Simulation summary

O vacancy with added S near the amorphous Al2O3/amorphous InGaZnO4 interface, 1.5 Å into the amorphous InGaZnO4 from interface 1; r2SCAN (remark: one site in one model; the glass itself may hold the carrier; the same calculation in HSE06 missed its lab check); transition level above valence band of amorphous InGaZnO4 (+2/0) 0.94 eV
Ga vacancy with added H near the interface of amorphous SiO2 on amorphous InGaZnO4 (model 2), 2.4 Å into the amorphous InGaZnO4 from interface 1; TASK (remark: one site in one model; a metastable level in HSE06; the defect moves or rebonds away from this site; includes a wider rearrangement of the stack; the same calculation in HSE06 missed its lab check); transition level above valence band of amorphous InGaZnO4 (+2/+1) 1.20 eV
a-HfO2/a-InGaZnO4 interface with a nearby oxygen vacancy, 2.4 Å into the amorphous InGaZnO4 from interface 1; TASK (remark: one site in one model; one charge is only metastable; the glass itself may hold the carrier; includes a wider rearrangement of the stack; a lower structure may be missing; the same calculation in HSE06 missed its lab check); transition level above valence band of amorphous InGaZnO4 (+2/+1) 2.65 eV